DFT results

Crystal	Symmetry	Case	Theory	Remark	Result
gas-phase reaction Al(iPr-amd)(CH3)2 → Al(CH3)3 + CH3CH(CH3)NCNCH(CH3)CH3	-	iPr-amd: N,N'-diisopropylacetamidinate	ωB97M(2)//PBE0-D3(BJ)	not checked against measurements	reaction enthalpy at 298 K 268.8 kJ/mol
amorphous TiO2 with 4.1×10¹⁴ OH/cm²	-	MoOCl4 adsorbed, lateral cell area: 1.46 nm²	transition-state theory on ωB97M-V//r²SCAN+rVV10	not checked against measurements; one patch of a glass that a learned potential made	Arrhenius activation energy of molecular desorption (250 °C) 1.16 eV; log10 of the rate constant of molecular desorption in s⁻¹ (150 °C) 4.0; log10 of the rate constant of molecular desorption in s⁻¹ (250 °C) 6.7; log10 of the rate constant of molecular desorption in s⁻¹ (350 °C) 8.5; log10 of the rate constant of molecular desorption in s⁻¹ (450 °C) 9.7
gaseous WOBr3	-	name: tribromooxotungsten	ωB97M-V without VV10//ωB97X-D3(BJ)	-	dipole moment 1.36 D
Si-C bond breaking in the SiF3-CH2SiH3 model cluster for SiC or SiCO (etch species: HF2⁻, solvent: water)	-	3 additional explicit H₂O, etchant at 1 mol L⁻¹, associative reaction path	r²SCAN-D4/SMD//B3LYP-D4	this method missed its lab check; the change with temperature is unreliable	log10 of the Eyring rate per bond in s⁻¹ (80 °C, 1 mol/L of etchant) -1.9
Ar + Cd system (two neutral atoms in free space)	-	lowest potential curve found, separated-atom asymptote set to zero	scalar-relativistic PBE0	not checked against measurements	interaction energy (0.7 Å apart) 543.5 eV; interaction energy (0.8 Å apart) 325.3 eV; interaction energy (0.9 Å apart) 202.8 eV; interaction energy (1 Å apart) 131.9 eV; interaction energy (1.1 Å apart) 88.71 eV; interaction energy (1.2 Å apart) 60.78 eV
WC	No. 187	one H atom captured by the W monovacancy	PBEsol on rescaled r²SCAN geometries	not checked against measurements	log10 of the vacancies per host atom needed to trap half of the H (100 °C) -14.8; log10 of the vacancies per host atom needed to trap half of the H (400 °C) -8.7; log10 of the vacancies per host atom needed to trap half of the H (800 °C) -5.8
TiSi2	No. 70	C54 structure, axes b < a < c, in biaxial tension in (100), equal strains in the plane, free along its normal	RPBE	not checked against measurements; in r2SCAN an instability sets in before the peak	ideal biaxial strength (first peak of the true stress) 23.9 GPa; engineering biaxial strain at the peak stress 12 %
chlorinated (-111) facet of m-HfO2 carrying 9.2 Cl per square nanometre	-	reaction Hf(acac)4* → Hf vacancy + Hf(acac)4(g) at a top Hf atom (originally bonded to 4 O and 3 Cl), lateral cell area of 1.31 nm²	ωB97M-V//r²SCAN+rVV10	not checked against measurements; a state may be metastable; crowded by its periodic images; includes the strain of a crowded layer; may include a rearrangement of the surface	desorption energy of the etch product 2.04 eV
EI fragmentation TeO2(OH) + e⁻ → [OH]⁺ + TeO2 + 2e⁻ (gas phase)	-	-	CCSD(T)//ωB97X-D3(BJ)	not checked against measurements	thermochemical threshold energy at 0 K 14.33 eV
SiO2(101) surface (α-cristobalite) bearing 4.9 OH/nm² as single silanols	-	reaction Hf-O-H* + ZrCl4 → Hf-O-ZrCl3* + HCl (next cycle's ligand exchange; following O-H* + HfCl4 → O-HfCl3* + HCl and then O-HfCl3* + H2O → O-HfCl2(OH)* + HCl and then O-HfCl2(OH)* + H2O → O-HfCl(OH)2* + HCl and then O-HfCl(OH)2* + H2O → O-Hf(OH)3* + HCl; the grafted Hf is bonded to one O and one OH of the surface), 1.63 nm² slab cell	ωB97M-V//r²SCAN+rVV10	r2SCAN+rVV10 missed its lab check on barriers; a lower path may exist	transition-state energy (relative to the separated reactants) -0.82 eV; reverse barrier (from the adsorbed products) 0.08 eV
Ru(0001)-(1×1)-H with H in all fcc hollows	-	F atom (in HF, which has no bond to the surface; bonded to H) of reacted atomic F (turned into HF (with H from the slab, with no bond to the surface)), adsorbate coverage of 0.99 per nm²	r²SCAN on r²SCAN+rVV10 geometries	other products may be lower; a charge-transfer final state, so the main line may lie higher	Bader charge of F (with the core hole, counting its charge) -0.13 e; adsorbate's gain of Bader electrons with the core hole (which overstates the charge transfer) 0.44
bare β-Si3N4 (0001) surface	-	surface N atom (bonded to N and Si; 0.6 Å above the adsorbate-free surface's top heavy atom) beside reacted O3 (split into O (on Si) and O2 (on N and Si)), adsorbate coverage of 0.67 per nm²	HSE06 ΔSCF on r²SCAN+rVV10 geometries	its lab check passed, but had no case like this; the surface is metastable, as it has a lower form; other products may be lower; less sure, as electrons probably drifted into a level that the hole pulls down	core-level N 1s binding energy (from the vacuum level of the adsorbate-free surface, calibrated to one measured line) 403.93 eV; core-level N 1s binding-energy shift (relative to the substrate's own line) 1.27 eV
wurtzite-type ZnO with beryllium substituted on 8.33% of the cation sites	-	(0001)-oriented film at -1% biaxial strain, single Zn44Be4O48 special quasirandom structure	r²SCAN+rVV10	not checked against measurements	electromechanical coupling kt² 6.0 %
V_O in amorphous Ga-Zn-O (Ga:Zn = 1:1 at. ratio)	-	N = 162 atoms, sample 6	HSE06 (relaxed in HSE06) + transition-state theory with r²SCAN prefactors	a learned potential made the glass; not checked against measurements	log10 of the defect's diffusivity in cm²/s (at 100 °C, Fermi level at the conduction band minimum, with trapping at charge 0) -32.8; log10 of the defect's diffusivity in cm²/s (at 200 °C, Fermi level at the conduction band minimum, with trapping at charge 0) -26.1; log10 of the defect's diffusivity in cm²/s (at 300 °C, Fermi level at the conduction band minimum, with trapping at charge 0) -21.8; log10 of the defect's diffusivity in cm²/s (at 400 °C, Fermi level at the conduction band minimum, with trapping at charge 0) -18.7
polar orthorhombic (Pca21) Hf0.5Zr0.5O2 with La on 12.5% of the cation sites and compensating vacancies on 3.12% of the O sites	-	stress-free, one quasi-random Hf14Zr14La4O62 cell, single domain, axis 1 the long one and 3 along the polarization as counted from fluorite	DFT-LDA	not checked against measurements; functionals disagree widely	piezoelectric constant e33 -0.74 C/m²
wurtzite Al0.67Sc0.33N with Hf on 6.25% of the cation sites and compensating vacancies on 2.08% of the cation sites	-	stress-free, one quasi-random Al28Sc16Hf3N48 cell	HSE06 on r²SCAN+rVV10 geometries	this method missed its lab check	calculated band gap (counting any defect levels) 3.68 eV
Ti(CH3CH(CH3)O)(CH3C(CH3)O) adsorbed on N/Ti-terminated TiN(100)	-	-	rev-vdW-DF2	-	shortest bond from adsorbate Ti to surface N 1.97 Å; shortest bond from adsorbate Ti to surface Ti 2.92 Å; shortest bond from adsorbate O to surface Ti 2.14 Å; shortest bond from adsorbate C to surface Ti 2.50 Å; longest C-C bond length within the adsorbate 1.53 Å; longest Ti-O bond length within the adsorbate 1.92 Å
gaseous CF3CO⁺	-	singlet, cation of: trifluoroacetyl radical	ωB97X-D3(BJ)	-	C-F bond length 1.292 Å; C-C distance 1.674 Å; C-O bond length 1.106 Å
I atom transfer from adsorbed AlH(CH3)I to the Al-terminated Al3Ti(110) surface, leaving AlH(CH3)*	-	-	harmonic transition-state theory on RPBE//rev-vdW-DF2	-	log10 of the forward rate constant in s⁻¹ (200 °C) 11.3; log10 of the forward rate constant in s⁻¹ (300 °C) 11.4; log10 of the forward rate constant in s⁻¹ (400 °C) 11.5; log10 of the backward rate constant in s⁻¹ (300 °C, per site at unit coverages) 11.2; log10 of the reaction probability per collision from the gas (300 °C) 0.0
a regular Ga-O bond near the interface of amorphous Al2O3 on amorphous InGa3Zn2O8	-	0.9 Å into the amorphous InGa3Zn2O8 from interface 2, total charge 0, reaction: Ga-O + H2O → Ga-OH + H-O	r²SCAN+rVV10	one path at one site in one model; not checked against measurements	reverse barrier 0.81 eV
AlN	-	Ge atom occupying a N lattice site (GeN), charge +2, spin 3/2, about C3v symmetry, nucleus: Al with 3 N at 1.84 Å and 1 Ge at 2.40 Å, 2.4 Å from the atom with the most spin, mean of 3 alike	PBEsol on HSE06 geometries	the isotropic part lacks core polarization	isotropic ²⁷Al hyperfine coupling a 17.5 MHz; axial ²⁷Al hyperfine coupling b (A∥ = a + 2b) 6.33 MHz
monoclinic (P21/c) ZrO2 with Y on 12.5% of the cation sites and Ta on 12.5% of the cation sites	-	stress-free, one quasi-random Zr24Y4Ta4O64 cell	GGA-PBEsol	not checked against measurements	energy relative to the polar Pca21 phase -36.7 meV per formula unit
interstitial O2 in an amorphous In–Ga–Zn oxide with atomic ratio In:Ga:Zn = 1:1:2	-	site next to a void, relaxing at q = 0 to triplet O2 with no O–metal bonds, Fermi level at the CBM, referenced to gas-phase O2	DD-PBE0	a learned potential made the glass; not checked against measurements, and a related check on crystals missed; without dispersion; one site in one model	formation energy (charge 0) 0.45 eV; formation energy (charge -1) -0.26 eV; formation energy (charge -2) -1.08 eV
dissociative attachment process e + TiF3(OH) → F + TiF2(OH)⁻ in the gas phase	-	-	r²SCAN-D4//ωB97X-D3(BJ)	not checked against measurements	thermochemical threshold energy at 0 K 5.45 eV
GaN	-	B atom occupying a Ga lattice site neighboring a B atom occupying a Ga lattice site (BGa–BGa), charge +1, spin 1/2, about C1 symmetry, nucleus: B with 4 N at 1.60 to 1.66 Å, part of the defect, 1.6 Å from the atom with the most spin	r²SCAN on HSE06 geometries	-	quadrupole coupling eQVzz/h of ¹¹B -0.28 MHz; net spin on the atom (in its Voronoi cell) -0.016 electrons
splitting of surface-bound MoH2 into surface-bound MoH and one hydrogen adatom on the (001) face of beta-Mo2N terminated by molybdenum and nitrogen	-	-	r²SCAN+rVV10//rev-vdW-DF2	this method puts whole depositions too far uphill	reaction energy (each species adsorbed separately) 0.62 eV
bare NiAl(110) slab	-	MoO2Cl2 adsorbed, surface cell area 0.92 nm², p = 10 Pa	transition-state theory on r²SCAN+rVV10	not checked against measurements; a structure isn't fully relaxed	log10 of the equilibrium fractional coverage by the intact molecule, ignoring reactions (250 °C) 0.0
GaSc3C	No. 221	r2SCAN-optimized geometry	r²SCAN + SOC	its Fermi surface is small, so slight doping could change this greatly	mean Fermi velocity 2.37 ×10⁵ m/s
D022 NbAl3	-	D0₂₂ phase	r²SCAN + SOC + Boltzmann transport	the same calculation in r2SCAN missed its lab check	electron mean free path at 295 K, as ρλ over the phonon-limited resistivity (along a) 34.5 nm; electron mean free path at 295 K, as ρλ over the phonon-limited resistivity (along c) 28.4 nm; current-weighted electron mean free path at 295 K (along a) 45.0 nm; current-weighted electron mean free path at 295 K (along c) 45.5 nm
3C-SiC	-	I atom occupying a C lattice site (IC), charge state +3	r2SCAN meta-GGA	-	on-site force constant of I (in any direction) 20.8 eV/Å²
sulfur at the Σ9 (221)[1-10] symmetric tilt grain boundary in fcc silver	-	substitutional at the most compressed Ag site, one solute per 0.76 nm²	r2SCAN meta-GGA	this method missed its lab check	segregation energy from a substitutional site in bulk Ag (negative if bound) 0.06 eV
Ge_Pd defect 4.5 Å below the Pd(111) surface	-	-	rev-vdW-DF2	-	height of Ge above the clean surface's top atoms -4.50 Å; displacement of Ge from the lattice site 0.01 Å; distance from Ge to the nearest Pd 2.71 Å; Bader charge of Ge 0.57 e; largest displacement of a host atom 0.04 Å